Calculated properties

With DFT (PBEsol), we obtain for MgTe in Fm-3m (+1% biaxial strain in the (001) plane) a theoretical energy band gap of 0.4 eV. When unstrained MgTe (phase not stated) is measured, the band gap is 3.6 eV. Calculations on SnSi2 in No. 141 (-2.25% biaxial strain in the (001) plane, other dimensions held) with HSE06 hybrid DFT yield a theoretical energy band gap of 0.6 eV. Calculations on ordered Ca0.25Sr0.75S in No. 123 with HSE06 hybrid DFT yield a theoretical energy band gap of 3.4 eV. Calculations on CsRb2KH4 in No. 123 (-3% biaxial strain in the (001) plane) with DFT (PBEsol) yield a theoretical energy band gap of 1.9 eV. With GW (G0W0@r2SCAN), we obtain for MgZn3Se3Te in No. 156 a theoretical energy band gap of 1.9 eV. Calculations on tetragonal AgInS2 with HSE06 hybrid DFT yield a theoretical energy band gap of 1.5 eV. In the lab, it shows a band gap of 1.9 eV (chalcopyrite, direct, at unspecified low temperature, electroreflectance). With TASK, we obtain for CsAcSe2 in P63/mmc (-0.8% biaxial strain in the (11-20) plane) a theoretical energy band gap of 4.0 eV. Calculations on MgHg2Se3 in No. 186 (on the lattice of MgCd2Se3) with ωB97X yield a theoretical energy band gap of 4.8 eV.